Formula & Case & Functional & Remark & Result \\
\hline
surface-hydroxylated m-HfO$_2$($\bar{1}$11) (2.3 OH_t and 2.3 OH_br per nm²) & O atom (bonded to C, and to Hf of the surface) of intact adsorbed acetic acid, coverage 0.76 per nm² & HSE06 ΔSCF on r2SCAN+rVV10 geometries & its lab check passed, but had no case like this; at best metastable, as a reacted form is lower & O 1s BE (vs. E$_{vac}$ of the adsorbate-free surface, one-point calibration to experiment) 537.42 eV; XPS chemical shift of O 1s from the substrate component 2.22 eV \\
OH/H-terminated Si(100)-(2×1) (one of each per dimer, all OH on the same side of the dimer row) & O atom (in a molecule with no bond to the surface; bonded to C; accepting an H bond from O) of intact adsorbed acetic acid, coverage 0.85 per nm² & r2SCAN ΔSCF on r2SCAN+rVV10 geometries & at best metastable, as a reacted form is lower & O 1s BE (vs. E$_{vac}$ of the adsorbate-free surface, one-point calibration to experiment) 536.64 eV \\